{"compound": "hafnon (HfSiO4)", "system": "Al_Si-B_Si complex, charge -1, spin 1/2, about Cs symmetry, nucleus: Hf with 8 O at 2.08 to 2.36 Å, 2.36 Å from the atom with the most spin", "method": "hybrid DFT (HSE06)", "net spin on the atom (in its Voronoi cell) [electrons]": -0.009, "net p spin on the atom (in its PAW sphere) [electrons]": -0.001, "net d spin on the atom (in its PAW sphere) [electrons]": -0.008}
{"compound": "Ag atom inserted into amorphous Si2N2O", "system": "Fermi energy at midgap", "method": "r2SCAN+rVV10 on r2SCAN geometries", "remark": "not checked against measurements; a learned potential made the glass; the guest binds to a flaw of the glass in some cells", "most stable charge state [e]": 1}
{"compound": "reaction Hf(CH3O)(MeCp)* → Hf(CH3O)* + (MeCp)* on Si-terminated HfSi(210) (axes b < c < a)", "method": "rev-vdW-DF2", "remark": "DFT didn't follow the whole path", "Hf-C distance in the transition state (breaking bond) [Å]": 2.45, "magnitude of the transition state's imaginary frequency (rigid slab) [cm-1]": 37, "net Bader charge on the adsorbate in the transition state [e]": -0.22, "zero-point correction to the forward barrier [eV]": -0.07}
{"compound": "clean AlN(10-10) surface", "system": "ordered monolayer of C6H6O (R-OH → RO* + H*, R = phenyl, H* on a surface anion)", "method": "rev-vdW-DF2", "remark": "this kind of calculation missed its lab check", "packing density with the lowest energy per molecule (out of 2.59, 3.24 and 4.32) [molecules/nm²]": 3.24}
{"compound": "amorphous SiO2 with 4.1 OH per nm²", "system": "reaction (O)2AlCl* + H2O → (O)2Al(OH)* + HCl (co-reactant's ligand exchange; following O-H* + AlCl3 → O-AlCl2* + HCl and then O-H* + O-AlCl2* → (O)2AlCl* + HCl; the grafted Al is bonded to two O and one OH of the surface), 1.45 nm² cell", "method": "r2SCAN+rVV10", "remark": "includes a rearrangement of the surface; one patch of a glass that a learned potential made", "zero-point correction to the adsorption energy before reaction [eV]": 0.13}
{"compound": "pristine Al(111)", "system": "ordered monolayer of the thiol C6H5F9S (R-SH → RS* + ½ H2, R = 1H,1H,2H,2H-perfluorohexyl), 1-molecule cell, 2.42 molecules/nm²", "method": "rev-vdW-DF2", "remark": "not checked against measurements; a thicker slab binds a little more weakly", "reaction energy per molecule (from the uncoated surface and the gas, negative if favourable) [eV]": -1.53, "reaction energy per area (from the uncoated surface and the gas, negative if favourable) [eV/nm²]": -3.7}
{"compound": "amorphous oxide with a metal composition of In:Ga:Zn = 2:3:1", "system": "O atom (bonded to 1 In and 2 Zn; 3.05 Å from the defect) at an O vacancy holding one H (charge +1; as H on metal; the missing O was bonded to 1 In, 1 Ga and 2 Zn; nearest metals Zn at 1.9 Å, Zn at 2.0 Å, Ga at 2.1 Å, In at 2.4 Å and In at 3.3 Å)", "method": "HSE06 on r2SCAN geometries", "remark": "such values missed their lab check; a learned potential made the glass", "quadrupole coupling C_Q of ¹⁷O [MHz]": 4.94}
{"compound": "Rh2Si", "space_group": "Pnma", "system": "Co2Si prototype, b < a < c setting, pure shear stress on (010) along [100], other strains free to relax", "method": "DFT (r2SCAN)", "strain normal to the plane (at 15.8% shear strain) [%]": 4.7, "strain normal to the plane (at 17.5% shear strain) [%]": 5.8}
{"compound": "2D SiGeSeTe sheet with the SnS prototype structure, Si and Se on the upper face and Ge and Te on the lower face", "system": "second-lowest form kept from a search in a 2×2 cell, on the polar form's lattice, space group P1", "method": "r2SCAN+rVV10", "remark": "not checked against measurements; only roughly relaxed, and may have returned to the polar or another known form", "magnitude of the electrostatic potential step across it [V]": 0.22, "thickness between its outer atomic planes [Å]": 3.52}
{"compound": "hexagonal GeO2", "system": "Hf_Ge-v_Ge complex, charge state 0", "method": "DFT (r2SCAN)", "remark": "such values missed their lab check", "initial-state O 1s binding-energy shift from the perfect crystal (one atom 4.0 Å from the defect's centre) [eV]": -0.20, "initial-state O 1s binding-energy shift from the perfect crystal (one atom 4.4 Å from the defect's centre) [eV]": -0.01, "initial-state Ge 2p binding-energy shift from the perfect crystal (one atom 5.1 Å from the defect's centre) [eV]": 0.31}
{"compound": "wurtzite ZnO", "system": "Na_Zn-Na_Zn complex, charge -1, spin 1/2, about Cs symmetry, nucleus: Zn with 4 O at 1.94 to 1.98 Å, 1.98 Å from the atom with the most spin, mean of 2 alike", "method": "r2SCAN on HSE06 geometries", "quadrupole coupling eQVzz/h of ⁶⁷Zn [MHz]": 11.5, "net spin on the atom (in its Voronoi cell) [electrons]": 0.012}
{"compound": "the reaction Si2H6* + Cl* → SiH3SiH2* + HCl* on Si/Ti-terminated Ti5Si3(0001)", "method": "rev-vdW-DF2", "remark": "not checked against measurements; the program warned about an electronic state", "reaction energy (each species adsorbed separately) [eV]": 2.26}
{"compound": "interstitial H in non-crystalline In-Sc oxide of metal ratio In:Sc = 5:1", "method": "HISS", "remark": "a learned potential made the glass; not checked against measurements", "standard deviation over sites of the lowest single-hop barrier (charge +1, the proton moves to another O) [eV]": 0.28}
{"compound": "ZrSiO4", "space_group": "I41/amd", "system": "La on Zr's site next to a vacancy of O, charge -2, spin 1/2, about Cs symmetry, nucleus: Si with 3 O at 1.69 to 1.72 Å, 3.03 Å from the atom with the most spin", "method": "r2SCAN on HSE06 geometries", "net spin on the atom (in its Voronoi cell) [electrons]": 0.098}
{"compound": "gas-phase dissociation Sc(NMe2)3 → Sc(NMe2)2 + NMe2", "method": "ωB97M-V//ωB97X-D3(BJ)", "remark": "not checked against measurements", "bond dissociation energy at 0 K [eV]": 3.76}
{"compound": "sinoite (Si2N2O)", "system": "point defect Ni_Si, charge -2, spin 1, about C1 symmetry, nucleus: N with 2 Si at 1.64 to 1.65 Å and 1 Ni at 1.93 Å, 1.93 Å from the atom with the most spin", "method": "r2SCAN on HSE06 geometries", "remark": "in a test radical the isotropic part was over 25% off the all-electron value", "isotropic ¹⁴N hyperfine coupling a [MHz]": 3.36, "axial ¹⁴N hyperfine coupling b (A∥ = a + 2b) [MHz]": 1.44}
{"compound": "TaN", "space_group": "P-6m2", "system": "Cl bound to the Ta vacancy, Cl coordinated by 6 N and 7 Ta", "method": "DFT (r2SCAN)", "shortest Cl-N distance [Å]": 2.36, "shortest Cl-Ta distance [Å]": 2.51, "distance of Cl from the nearest ideal Ta site (a vacated one) [Å]": 0.28}
{"compound": "bixbyite In2O3", "space_group": "Ia-3", "system": "Ga_In-W_In complex, lowest-energy configuration for each charge state", "method": "DD-r2SCAN", "remark": "not checked against measurements", "lowest principal value of the elastic dipole (positive if it expands the crystal) (charge +3, Fermi level at the valence band top) [eV]": -9.3, "middle principal value of the elastic dipole (positive if it expands the crystal) (charge +3, Fermi level at the valence band top) [eV]": -8.6, "highest principal value of the elastic dipole (positive if it expands the crystal) (charge +3, Fermi level at the valence band top) [eV]": -7.5}
{"compound": "clean hexagonal La2O3(0001) slab", "system": "ordered monolayer of the sulfonic acid C10H5F17O3S (R-SO3H → RSO3* + H*, R = 1H,1H,2H,2H-perfluorodecyl, H* on a surface anion), 2-molecule cell, 2.99 molecules/nm²", "method": "rev-vdW-DF2", "remark": "this kind of calculation missed its lab check; includes a rearrangement of the surface", "monolayer thickness (from the uncoated surface's top atom to the molecules', not counting H) [Å]": 13.2}
{"compound": "O-doped SiGe (F-43m, 7.3×10²⁰ cm⁻³, 3.12% of Ge sites substituted)", "system": "ordered alloy, periodic array of neutral dopants, at the undoped r2SCAN lattice, second-lowest competing form, site symmetry -43m", "method": "DFT (r2SCAN)", "remark": "not checked against measurements", "energy relative to the preferred form with site symmetry mm2 [eV]": 1.18, "mean nearest-neighbor distance of O [Å]": 2.158, "displacement of O from the lattice site [Å]": 0.00}
{"compound": "inward S diffusion at Ti(0001)", "system": "1.9 S nm⁻², initial state: lowest-energy site ≤ 2.15 Å deep, final state: lowest-energy site 2.15–4.3 Å deep", "method": "RPBE on rescaled rev-vdW-DF2 geometries", "remark": "not checked against measurements; magnetic, but relaxed without spin", "overall barrier (without zero-point energy) [eV]": 1.37}
{"compound": "transition state for gas-phase oxidative addition of H2S to MoCl4 to give MoH(SH)Cl4", "system": "via the spin-singlet route", "method": "ωB97X-D3(BJ)", "S-H distance (breaking bond) [Å]": 1.61, "S-H Mayer bond order (breaking bond)": 0.44, "Mo-S distance (forming bond) [Å]": 2.38, "Mo-S Mayer bond order (forming bond)": 0.97, "Mo-H distance (forming bond) [Å]": 1.70, "Mo-H Mayer bond order (forming bond)": 0.50}
{"compound": "fluorinated (-111) surface of monoclinic HfO2 with 18.3 F atoms per nm²", "system": "surface Hf atom (bonded to 3 O, 4 F and H; 2.2 Å below the adsorbate-free surface's top heavy atom) beside intact adsorbed SiHMe3, adsorbate coverage of 0.76 per nm²", "method": "r2SCAN ΔSCF on r2SCAN+rVV10 geometries", "remark": "its lab check passed, but had no case like this; the surface is metastable, as it has a lower form; a bond of the surface opens; less sure for a transition metal in a compound", "core-level Hf 4f7/2 binding-energy shift (relative to the substrate's own line) [eV]": 0.83, "initial-state part of the Hf 4f7/2 shift (relative to the substrate's own line) [eV]": 0.69, "final-state (screening) part of the Hf 4f7/2 shift (relative to the substrate's own line) [eV]": 0.14}
{"compound": "amorphous oxide with a metal composition of In:Ga:Zn = 1:3:6", "system": "O atom (bonded to 1 In, 1 Ga and 2 Zn; 3.19 Å from the defect) at an O vacancy (charge +2; the missing O was bonded to 3 In and 1 Zn; nearest metals Zn at 2.4 Å, In at 2.4 Å, In at 2.5 Å, In at 2.7 Å and In at 2.9 Å)", "method": "LAK on r2SCAN geometries", "remark": "such values missed their lab check; a learned potential made the glass; includes a lasting rearrangement of the glass", "quadrupole coupling C_Q of ¹⁷O [MHz]": -1.35}
{"compound": "bilayer of boron phosphide on MoSSe (S-Mo-Se from the bottom) in AbA Bc stacking", "system": "site letters run upward, cations lowercase and anions uppercase, layers constrained to equal in-plane lattice constants", "method": "optB86b-vdW", "remark": "not checked against measurements", "valence band maximum relative to the vacuum above [eV]": -5.325, "conduction band minimum relative to the vacuum above [eV]": -4.422}
{"compound": "β-Si3N4(0001) with 6.0 × 10¹⁴ Si-H and 6.0 × 10¹⁴ NH cm⁻²", "system": "etch step (*N)2(*NH)SiH + HF(g) + HF(g) → (*N)(*NH)SiHF + *NH + HF(g) (HF breaking the Si-N back bond (to *N), with a second HF as the proton's relay), periodic slab with a lateral area of 1.50 nm²", "method": "r2SCAN+rVV10", "remark": "not checked against measurements; a better way to the gas may need less", "desorption energy of the gaseous product [eV]": 0.40}
{"compound": "a-InGaZnO4 surface at a coverage of 6.9 OH/nm²", "system": "band of the W-F stretch of F bonded to W (the higher in wavenumber of 2 such; one mode per cell) at the reacting site after the step O-H* + O-WF5* → (O)2WF4* + HF (earlier: WF6 binds at O-H and loses F as HF), lateral cell size 1.2 nm²", "method": "DFT (PBEsol)", "remark": "not checked against measurements; one small patch, and a learned potential made the glass; the product may have lower forms; rough, from few k-points", "infrared intensity (per cell, summed over both in-plane directions) [km/mol]": 17}
{"compound": "solid Ir(C9H15O2)3 (C9H15O2 has SMILES CCCCC(C(C)=O)=C(C)[O-])", "system": "molecular crystal, sp. gr. P-1, Z(primitive) = 2, assumed isotypic with the Co analogue", "method": "r2SCAN-D4//rev-vdW-DF2", "remark": "the same calculation in rev-vdW-DF2 missed its lab check on differences between like compounds", "static sublimation energy (no vibrations) [kJ/mol]": 179.6, "sublimation enthalpy at 298 K (estimated as the static energy minus 2RT) [kJ/mol]": 174.7, "D4 dispersion part of the static sublimation energy [kJ/mol]": 127.7}
{"compound": "the reaction chd* → cyclo[CH2CHCHCHCHCH]* + H* on Ir(111) precovered with 1.9 hfac per nm²", "system": "1.61 nm² cell, chd: 1,3-cyclohexadiene, hfac: hexafluoroacetylacetonate", "method": "harmonic transition-state theory on rev-vdW-DF2", "remark": "this method missed its lab check on clean surfaces' barriers; may be too fast, as any rise to the separated fragments isn't counted", "log10 of the forward rate constant in s⁻¹ (200 °C)": 9.0, "log10 of the forward rate constant in s⁻¹ (300 °C)": 9.7, "log10 of the forward rate constant in s⁻¹ (400 °C)": 10.2}
{"compound": "amorphous In-Zn oxide (In:Zn = 1:2)", "system": "Zn atom (neighbours O at 1.95, 1.96 and 1.98 Å; nearest metal Zn at 2.64 Å; 2.03 Å from the defect) at an O vacancy holding one H (charge 0; as H on metal; the missing O was bonded to 1 In and 3 Zn; nearest metals Zn at 2.0 Å, Zn at 2.3 Å, Zn at 2.3 Å, In at 2.4 Å and Zn at 2.7 Å)", "method": "DFT (r2SCAN)", "remark": "not checked against measurements; a learned potential made the glass; it may ionize in a larger cell; the isotropic part lacks core polarization; this form is never the stable one in HSE06", "isotropic ⁶⁷Zn hyperfine coupling [MHz]": 217, "principal ⁶⁷Zn hyperfine value (smallest in size) [MHz]": 205, "principal ⁶⁷Zn hyperfine value (middle in size) [MHz]": 210, "principal ⁶⁷Zn hyperfine value (largest in size) [MHz]": 237}
{"compound": "thermally driven ALD of Ni on Ni(111) with nickel 2,4-pentanedionate, Ni(C5H7O2)2, followed by B2H6", "system": "doses: 10 Pa for 2 s then 100 Pa for 10 s, with 5 s purges, acac: acetylacetonate", "method": "a mean-field microkinetic model on rev-vdW-DF2 (worse than guessing on published processes)", "remark": "this model missed its lab check; may miss an oxide, with no Hubbard U; the model has no sink for the precursor's carbon, so any that stays limits growth; saturation is unsure, as dense layers rebuild the surface; no growth of Ni, with solid B6O favoured; that may be false, as this functional puts deposition too far uphill", "net Ni growth per cycle (100 °C) [atoms/nm²]": 0.00}
{"compound": "amorphous InZnO_x (In/Zn = 1/5)", "system": "Zn atom (neighbours O at 1.95, 1.96 and 2.04 Å; H at 1.68 Å; nearest metal Zn at 2.97 Å; 1.68 Å from the defect) at an O vacancy holding two H (charge +2; as one H on metal and a hydroxyl; the missing O was bonded to 2 In and 2 Zn; nearest metals Zn at 1.8 Å, In at 2.4 Å, In at 2.4 Å, Zn at 2.8 Å and Zn at 3.6 Å)", "method": "DFT (r2SCAN)", "remark": "not checked against measurements; a learned potential made the glass; without the cell's charged background, about 0.2 eV higher per unit of positive charge; with the core hole its sign may differ", "initial-state Zn 1s binding-energy shift (relative to its element's mean in the defect-free film) [eV]": 0.45, "initial-state Zn 1s binding-energy shift (relative to the same atom without the defect) [eV]": 0.63}